Computed values

When orthorhombic Ba$_{3}$SnS$_{4}$ (Pmm2) is calculated with r2SCAN and r2SCAN+rVV10, the highest linear electro-optical (Pockels) coefficient is 30.6 pm/V, the max. electro-optic FOM (n³r) is 480 pm/V and the max. EO figure of merit n³r/ε$_{r}$ (ε$_{r}$ parallel to the field) is 23.2 pm/V.